Computed values

Task: estimate the PBEsol ΔSCF on r2SCAN+rVV10 geometries result for a surface N atom (bonded to 3 Si, and to Hf of the adsorbate; 1.2 Å below the adsorbate-free surface's top heavy atom) beside the adsorbed product of the step N-H* + N-Hf(NEtMe)3* → (N)2Hf(NEtMe)2* + HNEtMe (earlier: Hf(NEtMe)4 binds at N-H and loses NEtMe as HNEtMe) on (0001) surface of β-Si₃N₄ with NH₂ and NH coverages of 6.0 and 6.0 nm⁻² (coverage 0.67 per nm²) (remark: its lab check passed, but had no case like this; the product may have lower forms).
Answer: core-level N 1s binding energy (from the vacuum level of the adsorbate-free surface, calibrated to one measured line) 400.86 eV and core-level N 1s binding-energy shift (relative to the substrate's own line) 0.31 eV

Task: estimate the PBEsol ΔSCF on r2SCAN+rVV10 geometries result for an N atom (in C12H31MoN4; bonded to H, C and Mo; accepting an H bond from O) of the adsorbed product of the step O-H* + Mo(NtBu)2(NMe2)2 → O-Mo(NtBu)(NHtBu)(NMe2)2* on hydroxylated α-cristobalite SiO₂(101) (single silanols, 4.9 OH/nm²) (coverage 0.61 per nm²) (remark: its lab check passed, but had no case like this; the product may have lower forms).
Answer: core-level N 1s binding energy (from the vacuum level of the adsorbate-free surface, calibrated to one measured line) 403.11 eV